Calculated properties

gaseous TiCl(NH2)2 (name: diamidochlorotitanium) was studied in G0W0@ωB97X-D3(BJ)//ωB97X-D3(BJ) (remark: not checked against measurements), where its ionization energy of occupied level 7, counted from the highest, degenerate levels grouped equals 13.7 eV, its ionization energy of occupied level 8, counted from the highest, degenerate levels grouped equals 16.5 eV, its ionization energy of occupied level 9, counted from the highest, degenerate levels grouped equals 23.7 eV and its ionization energy of occupied level 10, counted from the highest, degenerate levels grouped equals 26.1 eV.
gaseous NbFCl3 (name: trichlorofluoroniobium) was studied in G0W0@ωB97X-D3(BJ)//ωB97X-D3(BJ) (remark: not checked against measurements), where its ionization energy of occupied level 7, counted from the highest, degenerate levels grouped equals 13.7 eV, its ionization energy of occupied level 8, counted from the highest, degenerate levels grouped equals 13.7 eV, its ionization energy of occupied level 9, counted from the highest, degenerate levels grouped equals 13.9 eV, its ionization energy of occupied level 10, counted from the highest, degenerate levels grouped equals 16.1 eV, its ionization energy of occupied level 11, counted from the highest, degenerate levels grouped equals 16.6 eV and its ionization energy of occupied level 12, counted from the highest, degenerate levels grouped equals 25.0 eV.
gaseous FeCp(NH2) (name: amido(cyclopentadienyl)iron) was studied in G0W0@ωB97X-D3(BJ)//ωB97X-D3(BJ) (remark: not checked against measurements), where its ionization energy of occupied level 7, counted from the highest, degenerate levels grouped equals 9.2 eV, its ionization energy of occupied level 8, counted from the highest, degenerate levels grouped equals 10.4 eV, its ionization energy of occupied level 9, counted from the highest, degenerate levels grouped equals 10.5 eV, its ionization energy of occupied level 10, counted from the highest, degenerate levels grouped equals 11.4 eV, its ionization energy of occupied level 11, counted from the highest, degenerate levels grouped equals 11.9 eV and its ionization energy of occupied level 12, counted from the highest, degenerate levels grouped equals 12.3 eV.
Within G0W0@ωB97X-D3(BJ)//ωB97X-D3(BJ), gaseous FeF(CO) (name: carbonylfluoroiron) (remark: not checked against measurements) is found to have an ionization energy of occupied level 7, counted from the highest, degenerate levels grouped of 13.4 eV, an ionization energy of occupied level 8, counted from the highest, degenerate levels grouped of 16.5 eV, an ionization energy of occupied level 9, counted from the highest, degenerate levels grouped of 16.5 eV, an ionization energy of occupied level 10, counted from the highest, degenerate levels grouped of 19.7 eV, an ionization energy of occupied level 11, counted from the highest, degenerate levels grouped of 33.7 eV and an ionization energy of occupied level 12, counted from the highest, degenerate levels grouped of 35.4 eV.
gaseous Ni(NH2) (name: amidonickel) was studied in G0W0@ωB97X-D3(BJ)//ωB97X-D3(BJ) (remark: not checked against measurements), where its ionization energy of occupied level 7, counted from the highest, degenerate levels grouped equals 9.2 eV, its ionization energy of occupied level 8, counted from the highest, degenerate levels grouped equals 11.1 eV, its ionization energy of occupied level 9, counted from the highest, degenerate levels grouped equals 12.6 eV, its ionization energy of occupied level 10, counted from the highest, degenerate levels grouped equals 12.8 eV, its ionization energy of occupied level 11, counted from the highest, degenerate levels grouped equals 15.3 eV and its ionization energy of occupied level 12, counted from the highest, degenerate levels grouped equals 24.8 eV.
Within G0W0@ωB97X-D3(BJ)//ωB97X-D3(BJ), gaseous RhOF2 (name: difluorooxorhodium) (remark: not checked against measurements) is found to have an ionization energy of occupied level 7, counted from the highest, degenerate levels grouped of 15.1 eV, an ionization energy of occupied level 8, counted from the highest, degenerate levels grouped of 15.7 eV, an ionization energy of occupied level 9, counted from the highest, degenerate levels grouped of 15.9 eV, an ionization energy of occupied level 10, counted from the highest, degenerate levels grouped of 16.4 eV, an ionization energy of occupied level 11, counted from the highest, degenerate levels grouped of 17.4 eV and an ionization energy of occupied level 12, counted from the highest, degenerate levels grouped of 17.5 eV.